Within HSE06 on r2SCAN geometries, an O atom (neighbours In at 2.08 Å (which has 5 O), Zn at 2.10 Å (5 O), In at 2.13 Å (5 O); 2.58 Å from the defect) at an O vacancy (charge +1; the missing O was bonded to 2 In, 1 Ga and 1 Zn; nearest metals Zn at 1.8 Å, In at 2.0 Å, Ga at 2.1 Å, In at 3.1 Å and Ga at 3.6 Å) in a-InGaZnO4 obtained at a quenching rate of 3 K ps⁻¹ (remark: not checked against measurements; a learned potential made the glass; it may ionize in a larger cell; this form is never the stable one in HSE06) is found to have an A_iso(¹⁷O) of -35.0 MHz, a principal ¹⁷O hyperfine coupling constant of smallest magnitude of -23.9 MHz, an intermediate-magnitude principal component of the oxygen-17 hyperfine interaction of -24.2 MHz and a largest-magnitude principal component of the oxygen-17 hyperfine interaction of -56.9 MHz.